First-principles data

| Formula | Space group | Case | Theory | Remark | Result | lab value |
|---|---|---|---|---|---|---|
| Ga2 La1 Ni1 | Cmmm | - | DFT-PBE | - | cell length a 4.269 Å; b 17.73 Å; unit cell dimension c 4.249 Å; theoretical density 6.961 g/cm³; mean nearest-neighbour distance 2.646 Å; smallest interatomic separation 2.428 Å | - |
| Al1 As3 Ga1 In1 | P1 | mercury-for-aluminum substitution (HgAl) (site 1 of 2), substituted fraction x = 1/4 | DFT-PBE | - | cell length a 4.191 Å; b 7.210 Å; unit cell dimension c 11.14 Å; mean dopant–neighbour distance over the 4 closest atoms 2.645 Å; relative change in volume per atom 1.713 % | - |
| C4 Ge1 Si3 Sn2 | Cm | - | DFT-PBEsol | - | cell length a 5.897 Å; b 3.404 Å; unit cell dimension c 14.49 Å | - |
| Al1 As5 In4 | R3m | cadmium-for-indium substitution (CdIn) (site 2 of 4), dopant: Cd, 25% | DFT-PBE | - | cell length a 4.268 Å; unit cell dimension c 53.57 Å; mean dopant–neighbour distance over the 4 closest atoms 2.673 Å; relative change in volume per atom -0.649 % | - |
| InGa2AlAs4 | P1 | - | DFT (LDA) | - | cell length a 4.045 Å; b 7.008 Å; unit cell dimension c 7.023 Å | - |
| Mo2 S2 Se4 W1 | - | sheet | DFT-PBE | - | cell length a 3.278 Å; b 17.00 Å; out-of-plane distance between the outermost atoms 3.370 Å | - |
| Al4 Cu1 Rh1 | I422 | - | DFT-PBEsol | - | cell length a 5.977 Å; unit cell dimension c 4.997 Å | - |
| ZrTe2 | P-3m1 | - | PBE+D3(BJ) | - | cell length a 3.864 Å; unit cell dimension c 6.513 Å; theoretical density 6.832 g/cm³; mean nearest-neighbour distance 2.881 Å; mean interlayer spacing ⟨d⟩ 6.513 Å | a = 3.95 Å (CdI2 type), density 6.38 g/cm³ |
| Sc2Nb2BC | Cm | Hf substituting for Sc (site 3 of 3), 25% Hf | DFT-PBE | - | cell length a 11.18 Å; b 6.494 Å; unit cell dimension c 6.467 Å; mean dopant–neighbour distance over the 3 closest atoms 2.321 Å; relative change in volume per atom -0.722 % | - |
| In1 Sb3 Se3 Te3 | Cm | - | PBE+D3(BJ) | - | cell length a 19.38 Å; b 4.161 Å; unit cell dimension c 7.130 Å; theoretical density 6.405 g/cm³; mean nearest-neighbour distance 2.859 Å; β (conventional cell) 97.29 deg | - |
| Ga4 S1 Se2 Te1 | P3m1 | iodine-for-tellurium substitution (ITe), substituted fraction x = 1/4 | PBE+D3(BJ) | - | cell length a 3.824 Å; unit cell dimension c 16.00 Å; relative change in volume per atom -0.220 % | - |
| Cd3 Ga2 O8 Sn1 | Cm | - | DFT (LDA) | - | cell length a 18.00 Å; b 3.316 Å; unit cell dimension c 5.892 Å; theoretical density 6.885 g/cm³; mean nearest-neighbour distance 2.007 Å; β (conventional cell) 97.10 deg | - |
| Ta1 W6 | Fmmm | - | DFT (r2SCAN) | - | cell length a 3.185 Å; b 4.516 Å; unit cell dimension c 31.57 Å; theoretical density 18.78 g/cm³; mean nearest-neighbour distance 2.741 Å; average distance between Ta and its 8 nearest neighbours 2.787 Å | - |
| laitakarite (Bi4Se3) | - | +0.8% biaxial strain in the (0001) plane | PBE+D3(BJ) | - | cell length a 4.310 Å; unit cell dimension c 39.03 Å | unstrained Bi4Se3 (R-3m): a = 4.27, c = 39.9 Å (single crystal) |
| Pd3 Re2 Ru3 | P-1 | - | DFT-PBE | - | cell length a 2.737 Å; b 4.770 Å; unit cell dimension c 9.074 Å | - |
| Ge2 Pb1 Se4 Sn1 | Pm | - | rVV10 | - | cell length a 4.530 Å; b 4.125 Å; unit cell dimension c 11.64 Å | - |
| Ge2 Si2 Ti1 W1 | F222 | - | DFT-PBEsol | - | cell length a 4.730 Å; b 8.358 Å; unit cell dimension c 8.697 Å; theoretical density 8.367 g/cm³; mean nearest-neighbour distance 2.554 Å; smallest interatomic separation 2.534 Å | - |
| Sc2InN3 | C2/m | - | DFT-PBE | - | cell length a 16.78 Å; b 3.253 Å; unit cell dimension c 5.596 Å | - |
| Se1 Zn1 | P4/nmm | - | PBE+D3(BJ) | - | cell length a 4.072 Å; unit cell dimension c 5.193 Å; theoretical density 5.567 g/cm³; mean nearest-neighbour distance 2.519 Å; mean interlayer spacing ⟨d⟩ 5.193 Å | Se1 Zn1 (F-43m): density 5.26 g/cm³ (theoretical density) |
| Cr3 Li1 O8 | Pnnm | beryllium-for-lithium substitution (BeLi), substituted fraction x = 1/4 | DFT (r2SCAN) | not the ground state | cell length a 6.237 Å; b 8.087 Å; unit cell dimension c 5.476 Å; relative change in volume per atom -0.695 % | - |
| Ni2GeSi | P21/m | - | DFT (r2SCAN) | - | cell length a 5.229 Å; b 3.368 Å; unit cell dimension c 5.726 Å; theoretical density 7.184 g/cm³; mean nearest-neighbour distance 2.292 Å; β (conventional cell) 90.03 deg | - |
| TiSiO4 | C2 | - | DFT-PBEsol | - | cell length a 5.593 Å; b 9.686 Å; unit cell dimension c 9.082 Å | - |
| ferroelectric LiNbO3 | - | - | DFT (r2SCAN) | - | cell length a 5.131 Å; unit cell dimension c 13.89 Å; theoretical density 4.651 g/cm³; mean nearest-neighbour distance 1.913 Å; average distance between Nb and its 6 nearest neighbours 2.007 Å | a = 5.147, c = 13.862 Å (hexagonal), density 4.64 g/cm³ (298 K) |
| CoAl7 | P-6m2 | - | DFT-PBEsol | - | cell length a 2.814 Å; unit cell dimension c 17.62 Å | - |
| Al2 As5 Ga2 In1 | Cm | - | DFT-PBE | - | cell length a 13.66 Å; b 4.123 Å; unit cell dimension c 10.11 Å; theoretical density 4.574 g/cm³; mean nearest-neighbour distance 2.500 Å; β (conventional cell) 119.4 deg | - |
| Ba2TiRuO6 | P4/mmm | - | DFT-PBEsol | - | cell length a 3.955 Å; unit cell dimension c 7.975 Å | - |
| Au1 Ga1 | C2 | - | DFT-PBEsol | - | cell length a 3.552 Å; b 7.402 Å; unit cell dimension c 2.815 Å; theoretical density 11.96 g/cm³; mean nearest-neighbour distance 2.655 Å; average distance between Au and its 8 nearest neighbours 2.713 Å | - |
| Mo3 Te3 Tl1 | P63/m | - | DFT-PBEsol | - | cell length a 9.431 Å; unit cell dimension c 4.553 Å; theoretical density 8.286 g/cm³; mean nearest-neighbour distance 2.837 Å; smallest interatomic separation 2.629 Å | a = 9.44, c = 4.59 Å |
| Ca3 O6 W1 | P21/c | chlorine-for-oxygen substitution (ClO) (site 3 of 3), dopant: Cl, 8.33% | DFT (r2SCAN) | - | cell length a 5.778 Å; b 5.927 Å; unit cell dimension c 9.842 Å; ⟨dNN⟩ at the dopant site 2.575 Å; relative change in volume per atom 6.440 % | - |
| Mo4 S3 Te5 | Cm | arsenic-for-sulfur substitution (AsS) (site 3 of 3), dopant: As, 8.33% | r²SCAN+rVV10 | - | cell length a 27.93 Å; b 3.411 Å; unit cell dimension c 5.891 Å; mean dopant–neighbour distance over the 3 closest atoms 2.550 Å; relative change in volume per atom -0.477 % | - |
| Mg6 S3 Se1 Te2 | P31m | - | DFT-PBE | - | cell length a 7.386 Å; unit cell dimension c 6.896 Å; theoretical density 2.937 g/cm³; mean nearest-neighbour distance 2.537 Å; smallest interatomic separation 2.462 Å | - |
| InGa3Se4 | P21/m | - | PBE+D3(BJ) | - | cell length a 6.648 Å; b 3.828 Å; unit cell dimension c 16.17 Å | - |